SevenNet-l3i5 (machine-learned potential) predicts that the magnesium tantalum niobium nitride Mg4TaNbN6 (Cm) (at 5 GPa) has an atomic volume of 12.1 Å³/atom.

RS-DDH gives the potassium rhodium selenide KRhSe2 (R-3m) a computed band gap of 1.53 eV.